Computed values

PBEsol run on wurtzite magnesium telluride, point defect Sb_Te, substituted fraction x = 1/18 finished: calculated largest spacing between adjacent energy levels near the Fermi level = 1.956 eV, calculated electronic gap between occupied and empty levels = 0.000 eV [experiment: undoped MgTe (β, wurtzite, P63mc): band gap = 3.49 eV (direct)]
TPSS run on cubic hafnium orthosilicate (HfSiO4) in F-43m, point defect B_Si, substituted fraction x = 1/4 finished: total magnetization of the cell = 1 μ_B, highest spin magnetic moment among all atomic sites = 0.175 μ_B
PBE+D4 run on (001) orthorhombic KNaTe surface in Pnma, 9.4 Å thick finished: ionization potential = 3.5 eV
rev-vdW-DF2 run on tetragonal germanium(II) oxide (GeO) in P4/nmm, nanosheet, 3-layer-thick film finished: harmonic mean of the directional hole effective masses = 1.510 mₑ
SevenNet-l3i5 (machine-learned potential) run on (110) Heusler NbRu2Al surface, 6.6 Å thick finished: surface energy γ = 2.3 J m-2
PBEsol run on monoclinic Hf6Al2CN in C2/m, point defect Vac_Hf⁰ (next to 1 C and 1 N), 30-atom supercell, elemental reference states finished: defect formation enthalpy ΔH_f = 4.3 eV
MACE-MPA-0 (machine-learned potential) run on cubic Nb4CN3 in Pm-3m finished: isotropic shear modulus μ (Hill approximation) = 82.12 GPa, E_VRH = 226.9 GPa, highest Γ-point phonon frequency of the simulation cell = 448.4 cm⁻¹
LAK run on trigonal SnPtS2Se2 in P3m1, point defect Sn_Pt⁰, 24-atom supercell, elemental reference states (remark: doubtful: it includes the strain energy of another functional's geometry) finished: defect formation enthalpy ΔH_f = 0.2 eV